{"compound": "Mo3Al", "space_group": "#223", "system": "helium interstitial, most stable position, He coordination: 3 Mo + 2 Al", "method": "DFT (r2SCAN)", "vibrational energy ħω of He in the fixed host (lowest of three modes) [meV]": 50, "vibrational energy ħω of He in the fixed host (middle of three modes) [meV]": 68, "vibrational energy ħω of He in the fixed host (highest of three modes) [meV]": 68}
{"compound": "TiAl", "space_group": "#123", "system": "He_i diffusion, at the top of the highest barrier on the 3D diffusion pathway, 1 Ti and 2 Al neighboring He", "method": "DFT (r2SCAN)", "remark": "run without spin, though r2SCAN would give the crystal moments", "vibrational energy ħω of He in the fixed host (lower of two modes across the path) [meV]": 61, "vibrational energy ħω of He in the fixed host (higher of two modes across the path) [meV]": 114}